We ran r²SCAN+rVV10 on CeI2Te2 (C2/m) and found that its volumetric mass density is 5.36 g/cc, its E_compound − E_competing phases is 101 meV/atom and its crystal binding energy relative to isolated atoms is 3.55 eV/atom.
When C8Nb4Y4Zr3 (C2/m) is calculated with r²SCAN, the volumetric mass density is 5.90 g/cc, the E_compound − E_competing phases is 107 meV/atom, the crystal binding energy relative to isolated atoms is 6.93 eV/atom and the density of states at the Fermi level is 0.43 per eV per atom.
We ran r²SCAN on Y3ZrTiPt3 (P-31m) and found that its volumetric mass density is 9.56 g/cc, its crystal binding energy relative to isolated atoms is 5.97 eV/atom and its density of states at the Fermi level is 0.851 per eV per atom.
When Lu3Ru2Ge3 (Cmcm) is calculated with r²SCAN, the volumetric mass density is 10.36 g/cc, the E_compound − E_competing phases is -4 meV/atom, the crystal binding energy relative to isolated atoms is 5.48 eV/atom and the density of states at the Fermi level is 0.33 per eV per atom.
When N8Sc6W (R3m) is calculated with r²SCAN, the volumetric mass density is 5.28 g/cc and the crystal binding energy relative to isolated atoms is 6.50 eV/atom.
When CuH2O4V (C2/c) is calculated with r²SCAN+rVV10, the volumetric mass density is 4.11 g/cc, the crystal binding energy relative to isolated atoms is 4.67 eV/atom and the density of states at the Fermi level is 0.095 per eV per atom.
We ran r²SCAN+rVV10 on CdI8Pb3 (P3m1) and found that its volumetric mass density is 5.75 g/cc, its E_compound − E_competing phases is 50 meV/atom and its crystal binding energy relative to isolated atoms is 2.53 eV/atom.
We ran r²SCAN on AgBa2O5Ta (Cmmm) and found that its volumetric mass density is 7.31 g/cc and its crystal binding energy relative to isolated atoms is 5.92 eV/atom.
When N7Sc6Zr2 (Fm-3m) is calculated with r²SCAN, the volumetric mass density is 4.92 g/cc, the E_compound − E_competing phases is 26 meV/atom, the crystal binding energy relative to isolated atoms is 6.61 eV/atom and the density of states at the Fermi level is 0.24 per eV per atom.
We ran r²SCAN+rVV10 on B2O4Pd (I-42d) and found that its volumetric mass density is 4.94 g/cc, its E_compound − E_competing phases is -12 meV/atom and its crystal binding energy relative to isolated atoms is 6.09 eV/atom. Experiment gives it a density of 4.92 g/cm³ (CuB2O4 type, single crystal, calculated from lattice parameters, X-ray).
When Ga3In5S16Zn4 (R-3m) is calculated with r²SCAN, the volumetric mass density is 4.52 g/cc, the E_compound − E_competing phases is 59 meV/atom and the crystal binding energy relative to isolated atoms is 3.42 eV/atom.
When chalcopyrite BeN2Si is calculated with r²SCAN, the volumetric mass density is 3.25 g/cc and the crystal binding energy relative to isolated atoms is 5.91 eV/atom. In experiments on BeN2Si (wurtzite, P63mc), the density is 3.24 g/cm³ (calculated from lattice parameters, X-ray).
We ran r²SCAN on B4Cd4Hf3 (R-3m) and found that its volumetric mass density is 10.32 g/cc, its E_compound − E_competing phases is 0 meV/atom, its crystal binding energy relative to isolated atoms is 5.00 eV/atom and its density of states at the Fermi level is 0.27 per eV per atom.
When B2FeMoO6 (R-3) is calculated with r²SCAN+U, the volumetric mass density is 4.68 g/cc and the E_compound − E_competing phases is -6 meV/atom.
When V3Si (P42/n) is calculated with r²SCAN, the volumetric mass density is 5.62 g/cc, the E_compound − E_competing phases is 126 meV/atom, the crystal binding energy relative to isolated atoms is 5.05 eV/atom and the density of states at the Fermi level is 0.66 per eV per atom. In the lab, V3Si (Pm-3n) shows a density of 5.7 g/cm³ (298 K).
We ran r²SCAN on CoGe2Mn (P2_1) and found that its volumetric mass density is 8.27 g/cc, its E_compound − E_competing phases is 169 meV/atom, its crystal binding energy relative to isolated atoms is 3.94 eV/atom and its density of states at the Fermi level is 0.48 per eV per atom.
We ran r²SCAN+rVV10 on MgHg2Cd8RuS12 (P1) and found that its volumetric mass density is 5.09 g/cc, its E_compound − E_competing phases is 149 meV/atom and its crystal binding energy relative to isolated atoms is 3.03 eV/atom.
We ran r²SCAN on Mg4N4Th (I4/m) and found that its volumetric mass density is 5.49 g/cc, its E_compound − E_competing phases is 72 meV/atom and its crystal binding energy relative to isolated atoms is 4.64 eV/atom.
We ran r²SCAN on Ti12Cr3CuC14 (I4/m) (no spin) and found that its volumetric mass density is 5.31 g/cc, its crystal binding energy relative to isolated atoms is 6.55 eV/atom and its density of states at the Fermi level is 0.39 per eV per atom.
We ran r²SCAN on MoSn15Ge8Si7Sb (P1) and found that its volumetric mass density is 5.09 g/cc, its crystal binding energy relative to isolated atoms is 3.59 eV/atom and its density of states at the Fermi level is 0.021 per eV per atom.
When BeCuTe2 (I-42d) is calculated with optB86b-vdW, the volumetric mass density is 5.73 g/cc, the E_compound − E_competing phases is 67 meV/atom and the density of states at the Fermi level is 0.71 per eV per atom.
When Ge2PbRb4Sn (I-4) is calculated with r²SCAN+rVV10, the volumetric mass density is 4.49 g/cc and the crystal binding energy relative to isolated atoms is 2.57 eV/atom.
When SrZr3C2N2 (R-3m) is calculated with r²SCAN, the volumetric mass density is 6.21 g/cc, the E_compound − E_competing phases is 47 meV/atom, the crystal binding energy relative to isolated atoms is 6.72 eV/atom and the density of states at the Fermi level is 0.10 per eV per atom.
We ran r²SCANh on Ge8PbS32Si7 (P-4) and found that its volumetric mass density is 2.94 g/cc.
When diaspore-type GaHO2 is calculated with r²SCAN, the volumetric mass density is 5.20 g/cc, the E_compound − E_competing phases is -13 meV/atom and the crystal binding energy relative to isolated atoms is 4.44 eV/atom. Experiment gives it a density of 5.2 g/cm³ (orthorhombic).
When Ca6OSn2 (Fm-3m) is calculated with r²SCAN, the volumetric mass density is 3.45 g/cc, the E_compound − E_competing phases is 30 meV/atom and the crystal binding energy relative to isolated atoms is 3.66 eV/atom.
We ran r²SCAN on Be4Ga2Si5Th5 (P-3m1) and found that its volumetric mass density is 7.80 g/cc, its E_compound − E_competing phases is 49 meV/atom, its crystal binding energy relative to isolated atoms is 5.22 eV/atom and its density of states at the Fermi level is 0.25 per eV per atom.
We ran GGA-PBEsol on TaAl12 (P63/m) and found that its volumetric mass density is 3.97 g/cc, its E_compound − E_competing phases is 101 meV/atom and its density of states at the Fermi level is 0.62 per eV per atom.
We ran r²SCAN+U on pyrochlore O3PbTi and found that its volumetric mass density is 7.46 g/cc, its E_compound − E_competing phases is 200 meV/atom and its density of states at the Fermi level is 0.41 per eV per atom. Measurements on O3PbTi (P4mm) find a density of 7.9 g/cm³ (single crystal).
When Au2BaSn2 (P4/nmm) is calculated with r²SCAN, the volumetric mass density is 9.69 g/cc, the E_compound − E_competing phases is -37 meV/atom, the crystal binding energy relative to isolated atoms is 3.69 eV/atom and the density of states at the Fermi level is 0.43 per eV per atom.
We ran r²SCAN+rVV10 on LiO2Tl (P-3m1) and found that its volumetric mass density is 8.30 g/cc and its crystal binding energy relative to isolated atoms is 3.59 eV/atom.
When Ba11Bi8O36PbTe4 (P1) is calculated with r²SCAN, the volumetric mass density is 7.51 g/cc, the E_compound − E_competing phases is 7 meV/atom and the crystal binding energy relative to isolated atoms is 4.61 eV/atom.